[RPBE] Br₂ on NH-terminated TiN(111), with 1 ML NH in the next-layer N sites, coverage 1.08 per nm², reacted: split into Br (on Ti) and Br (unbound), 1 Br-Br bond opened (remark: an idealized termination): shortest Br_ads–Ti_surf bond distance = 2.39 angstrom